orthorhombic cesium lead tribromide, (010) slab, slab thickness = 4.5 Å / SevenNet-0+D3(BJ) (machine-learned potential) / surface energy 0.2 J/m2